Computed values

When Na migration by the interstitial mechanism in WS2 (P63/mmc) (bulk 2H, charge +1) is calculated with r2SCAN (remark: r2SCAN's barrier changed by -0.16 eV from the smaller supercell to the larger, so it may not be converged in the cell's size), the energy barrier for migration within the (0 0 1) plane is 1.27 eV.
We ran r2SCAN on a neutral Rh vacancy in V2RhC (P63/mmc) (Rh-rich) and found that its ΔEf is 3.16 eV.
When an O-site vacancy (V(O)) in Bi6HfO16P2 (C2) (site 2b at 0 0.76 0.5) is calculated with HSE06 (remark: further charges may be stable), the charge-state transition level (2+/0) referenced to the VBM is 2.80 eV and the charge-state transition level (2+/0) under the CBM is 1.32 eV.
When Cl on O's site in ilmenite-type CuVO3 (R-3) is calculated with r2SCAN with HSE06 band edges (remark: further charges may be stable), the charge-state transition level (+/0) referenced to the VBM is 0.98 eV and the charge-state transition level (+/0) under the CBM is 0.47 eV.